MnCr$_{3}$Hf$_{2}$ in C2/m, monoclinic | r2SCAN | bulk modulus 100 GPa
CuRhNiTa in I$\bar{4}$m2, tetragonal | r2SCAN | bulk modulus 238 GPa
CrZnSF$_{5}$ in P1, triclinic | r²SCAN+U | bulk modulus 25 GPa
La3CuN3 in P4/mmm | r2SCAN | bulk modulus 122 GPa